First-principles data

formula  symmetry  system  method  remark  result
the gas-phase dissociative electron attachment e⁻ + AlClI → AlI⁻ + Cl  -  -  PBE0-D3(BJ)//ωB97X-D3(BJ)  not checked against measurements  thermodynamic threshold energy at 0 K 2.60 eV
bare TiN (100) substrate  -  C atom (bonded to 2 H and 2 C) of intact adsorbed EtCOOH, θ = 0.86 nm⁻²  r2SCAN on r2SCAN+rVV10 geometries  at best metastable, as a reacted form is lower; the hole is probably overscreened in this small cell; a charge-transfer final state, so the main line may lie higher  atoms-in-molecules (AIM) charge on C with the core vacancy present and its charge counted -1.08 e; Bader electrons gained by the adsorbate upon core-hole creation (overestimates the charge transfer) 0.79
SiO2/strained-Si0.75Ge0.25(110) (in-plane lattice constant of Si)  -  Si atom (bonded to 2 O at 1.61 to 1.62 Å, 1 Si at 2.31 Å and 1 Ge at 2.38 Å; bonded to the added O; 0.9 Å into the Si0.75Ge0.25 from the interface) at interstitial O (charge 0; 0.3 Å into the Si0.75Ge0.25 from the interface) in a stack  HSE06 ΔSCF  atoms' shifts narrowly missed their lab check; one small model of the interface; the frozen core made Si's shifts 12% too large in test molecules  ΔE_B(Si 2p) with respect to the mean E_B inside the Si0.75Ge0.25 without the defect 1.42 eV
interstitial H in amorphous Ga-Zn oxide (Ga:Zn = 1:2)  -  156-atom sample no. 6  HISS + transition-state theory with r2SCAN prefactors  a learned potential made the glass; the activation energy is too high, to judge by measurements; a lower path may be missing  E_a from an Arrhenius fit of the defect diffusivity over 100–400 °C, charge state +1 1.27 eV; base-10 logarithm of the diffusivity prefactor D_0 in cm²/s in the +1 charge state, 100–400 °C -1.0
gaseous YCl2I  -  name: dichloroiodoyttrium  ωB97M-V without VV10//ωB97X-D3(BJ)  -  molecular dipole moment 0.05 D
SiO2 on Si3N4  -  Si atom (bonded to 4 N at 1.67 to 1.82 Å; 3.1 Å from the defect's centre; 6.9 Å into the amorphous Si3N4 from the interface) at an N vacancy (charge +1; 4.6 Å into the amorphous Si3N4 from the interface) in a stack  PBEsol ΔSCF on HSE06 geometries  atoms' shifts narrowly missed their lab check; one small model of the interface; the frozen core made Si's shifts 12% too large in test molecules  final-state contribution to the Si 2p core-level shift relative to the same atom without the defect -0.01 eV
amorphous phase of In-Ga-Zn-O with 2:2:1 cation stoichiometry  -  O atom (neighbours Ga at 1.87 Å (which has 4 O), Ga at 1.87 Å (5 O), Ga at 1.90 Å (5 O)), defect-free, melt-quenched sample 2, broadened by 1 eV, energy scale aligned to the experimental peak of ZnO  LAK with a full core hole on r2SCAN geometries  not checked against measurements; a learned potential made the glass  oxygen K-edge photoabsorption cross section at peak 1 of 2 1.44 Mb; O K-edge XANES peak height (absolute cross section, 2nd of 2 peaks) 1.20 Mb
clean Cu(100) single-crystal surface  -  ordered monolayer of the amine C18H39N (R-NH2 → RNH2*, R = octadecyl), molecules packed at 5.26 per nm², 2 to a cell  rev-vdW-DF2  not every molecule is bonded to the surface  n(gauche) for the tail bonds 0 per cell; avg. no. of bonds to substrate 0.5 per molecule; molecule–substrate bond length d(N–Cu) 2.08 angstrom
amorphous Al2O3 film on amorphous InGaZn4O7  -  O atom (bonded to 1 H at 0.97 Å and 2 Al at 1.87 to 1.88 Å; bonded to the added H; 2.7 Å into the amorphous Al2O3 from the interface) at an O vacancy with added 2 H (charge +4; 1.6 Å into the amorphous Al2O3 from the interface) in a stack  PBEsol ΔSCF on HSE06 geometries  atoms' shifts narrowly missed their lab check; one small model of the interface; includes a wider rearrangement of the stack; atoms move off their sites; the passivant doesn't stay bonded at the defect  change in the same atom's O 1s binding energy on introducing the defect 2.67 eV; contribution of initial-state effects to the oxygen 1s XPS shift compared with the same atom without the defect 2.08 eV; final-state contribution to the O 1s core-level shift relative to the same atom without the defect 0.59 eV
bixbyite indium oxide  Ia-3, No. 206  Mo_In–C_O pair, charge +3, C1 symmetry, local vibrational mode: the highest of 2, an asymmetric O-C-Mo stretch  RPBE at r2SCAN's lattice  its lab check passed, but had no case like this  wave number within the harmonic approximation 1242 cm^-1
gas-phase dissociation AlMe2F⁺ → AlMe2⁺ + F  -  -  ωB97M-V//ωB97X-D3(BJ)  not checked against measurements  dissociation energy D_0 3.35 eV
gas-phase protolysis Ir(acac)(CO)2 + CH3OH → Ir(CH3O)(CO)2 + Hacac  -  Hacac: acetylacetone (enol), acac: acetylacetonate  transition-state theory with Eckart tunneling on ωB97M-V//ωB97X-D3(BJ)  this method missed its lab check on rates; in ωB97M-V at 300 °C it's limited by the products' separation, so only an upper bound  log10 of the fraction of collisions leading to reaction at 100 °C (high-pressure limit) -18.9; log10 of the fraction of collisions leading to reaction at 200 °C (high-pressure limit) -14.5; log10 of the fraction of collisions leading to reaction at 300 °C (high-pressure limit) -11.9; log10 of the fraction of collisions leading to reaction at 400 °C (high-pressure limit) -10.6
reactant complex of the gas-phase abstraction Ti(N(CH3)2)4 + OH → Ti(CH3NCH2)(N(CH3)2)3 + H2O  -  doublet state  ωB97M-V//ωB97X-D3(BJ)  not checked against measurements  relative enthalpy at 298 K (vs. separated reactants) -200.9 kJ mol⁻¹
monoclinic HfO2  P21/c  interstitial W, charge +1, spin 1/2, about C1 symmetry, nucleus: O with 4 Hf at 2.13 to 2.35 Å, 2.85 Å from the atom with the most spin  r2SCAN on HSE06 geometries  in a test radical the isotropic part was over 25% off the all-electron value  isotropic ¹⁷O hyperfine constant A_iso -32.9 MHz; electron–nuclear dipolar coupling constant T for ¹⁷O (A∥ = A_iso + 2T) -6.78 MHz
(0001) surface of LaF3  -  reaction LaH* + F* + SiH4(g) → LaH2* + SiH3F(g) at a top La atom (originally bonded to 9 F), lateral cell area of 1.33 nm²  RPBE//r2SCAN+rVV10  not checked against measurements  ligand uptake energy (negative = exothermic) 1.22 eV
ditantalum silicide (Ta2Si)  I4/mcm, No. 140  single-crystalline, (100) top surface, in-plane current with I ⟂ [001], specularity parameter p = 0 at all surfaces  r2SCAN + a Boltzmann size-effect model  not checked against measurements; its bulk resistivity comes from a calculation that missed its lab check  electrical resistivity as a 5 nm thin film at 295 K 58.8 μΩ·cm; electrical resistivity as a 10 nm thin film at 295 K 50.7 μΩ·cm; electrical resistivity as a 20 nm thin film at 295 K 46.5 μΩ·cm
gas-phase reaction TaMe5 + H2S → TaMe4(SH) + CH4  -  -  PBE0-D3(BJ)  not checked against measurements; the barrier from the reactants' complex may be much higher  enthalpy of activation at 298 K (one step, relative to separated reactants) 13.6 kJ mol⁻¹; S(TS) − ΣS(separated reactants) at 298 K and 1 bar, one step -169 J/(mol K)
BN(C(CH3)(NCH3))(CH3) surface species on ruthenium (10-15)  -  -  rev-vdW-DF2  -  q_ads (Bader) -0.08 e; ΔΦ_ads at an area of 1.35 nm² per adsorbate -1.02 eV; top harmonic vibrational frequency of the adsorbed species 3061 cm^-1
the gas-phase dissociative ionization e⁻ + FeCp(SiH3)(CO) → Fe(SiH3)(CO)⁺ + Cp + 2 e⁻  -  -  B2GP-PLYP-D3(BJ)//ωB97X-D3(BJ)  not checked against measurements; spin-contaminated; a ground state's spin is unsure  thermodynamic threshold energy at 0 K 11.13 eV
CrB-type vanadium monoboride  -  monocrystalline, zero surface specularity, mean over crystallographic orientations  RPBE + a Boltzmann size-effect model  not checked against measurements; its bulk resistivity comes from a calculation that missed its lab check  square-wire resistivity at 295 K and 5 nm linewidth 38.2 μΩ·cm; square-wire resistivity at 295 K and 10 nm linewidth 24.5 μΩ·cm; square-wire resistivity at 295 K and 20 nm linewidth 17.4 μΩ·cm; square-wire resistivity at 295 K and 50 nm linewidth 13.2 μΩ·cm
the gas-phase dissociative electron attachment e⁻ + PH2(NH2) → PH2⁻ + NH2  -  -  PBE0-D3(BJ)//ωB97X-D3(BJ)  not checked against measurements  thermodynamic threshold energy at 0 K 1.98 eV
B-substituted GaN in the layered hexagonal phase, kept flat, with B at 8.33% cation-site occupancy  -  in-plane cell vectors of the wurtzite phase's (0001) plane scaled by +3% biaxial strain, one special quasi-random Ga44B4N48 cell  HSE06 on r2SCAN+rVV10 geometries  not checked against measurements  VBM relative to the wurtzite film's VBM (anion-aligned) 0.02 eV; lowest unoccupied eigenvalue with the wurtzite film's set to zero (anion alignment) 0.07 eV
low-density a-InGaZnO4 (ρ = 5.53 g/cm³)  -  O atom (neighbours Zn at 1.98 Å (which has 4 O), Zn at 1.99 Å (4 O), In at 2.08 Å (5 O), In at 2.38 Å (4 O); 3.69 Å from the defect) at an O vacancy holding one H (charge -1; as H on metal; the missing O was bonded to 3 In and 1 Zn; nearest metals In at 1.7 Å, Zn at 2.0 Å, In at 2.5 Å, In at 2.7 Å and In at 2.8 Å)  HSE06 ΔSCF on r2SCAN geometries  not checked against measurements; a learned potential made the glass; it may ionize in a larger cell; metals trap two of the electrons, and in HSE06 such forms are almost never as stable as charge +1; without the cell's charged background, about 0.2 eV higher per unit of positive charge  O 1s BE shift vs. mean O BE of the defect-free film -0.63 eV
scandium trialuminide (Al3Sc)  Pm-3m, No. 221  C_i  PBEsol + defect scattering theory  not checked against measurements  residual resistivity per atomic percent in the dilute limit 13.9 μΩ cm per at.%
reactant adduct in the vapor-phase ligand-exchange step AlH(CH3)2 + Al(C2H5)3 → Al(C2H5)(CH3)2 + AlH(C2H5)2  -  singlet state  ωB97M-V//ωB97X-D3(BJ)  not checked against measurements  relative enthalpy at 298 K (vs. separated reactants) -89.8 kJ mol⁻¹
diamond cubic Si  Fd-3m  Au on Si's site next to N on Si's site, charge 0, C3v symmetry, local vibrational mode: the only one, 2-fold degenerate  HSE06 at r2SCAN's lattice  the ground state's spin is unsure; another spin is lower in r2SCAN  harmonic wavenumber for a supercell of 64 lattice sites with single-k-point sampling 653 cm^-1
dissociative (e,2e) reaction of gas-phase Nb(O)H leading to neutral NbO and the H⁺ ion  -  -  PBE0-D3(BJ)//ωB97X-D3(BJ)  not checked against measurements  thermodynamic threshold energy at 0 K 16.22 eV
polar orthorhombic (Pca21) HfO2 with B on 12.5% of the cation sites and compensating vacancies on 3.12% of the O sites  -  stress-free, one quasi-random Hf28B4O62 cell  GGA-PBEsol  not checked against measurements  mean electronic dielectric constant 4.75
CH3CH(CH3)CH3 adspecies on the Al termination of Al3Ti(110)  -  -  detailed balance with unit sticking on r2SCAN+rVV10//rev-vdW-DF2  the same calculation in rev-vdW-DF2 missed its lab check on binding energies  log10 of the thermal desorption rate constant k_des in s⁻¹ at 200 °C 12.1; log10 of the thermal desorption rate constant k_des in s⁻¹ at 300 °C 12.6; log10 of the thermal desorption rate constant k_des in s⁻¹ at 400 °C 12.9
fcc iridium (111) junction containing 6.9 hydrogen atoms per square nanometre at the interface  -  bottom-up layer sequence, 0° between close-packed rows, leads aligned with one another  PBEsol+SOC + Landauer transport  the same calculation in r2SCAN missed its lab check on sharp joins of pure metals; an idealized interface  RA 0.153 fΩ m²; mean probability of electron backscattering at the interface 21.7 %; Landauer–Büttiker conductance per unit area 1.417 ×10¹⁵ S/m²
hydroxylated α-Al2O3(0001), with 15.3 bridging OH per nm²  -  Al atom (bonded to C, and to 2 O of the surface) of intact adsorbed AlMe, coverage 0.73 per nm²  HSE06 ΔSCF on r2SCAN+rVV10 geometries  its lab check passed, but had no case like this; at best metastable, as a reacted form is lower; a bond of the surface opens  aluminum 2p3/2 core-electron binding energy shift (ΔCEBE) from the same level in the substrate -1.44 eV
attack of H3PO4(aq) that breaks the Si–N bond of Si(NH2)2F-N(SiH3)2 (a cluster representing silicon nitride)  -  associative attack at 1 molar etchant, with 3 more water molecules included explicitly  ωB97M-V/C-PCM//B3LYP-D4  this method missed its lab check; in ωB97M-V/SMD it lies below a neighboring minimum, so is no barrier from that side  G(TS4) − G(separated reactants) for H transfer at 25 °C -64.7 kJ mol⁻¹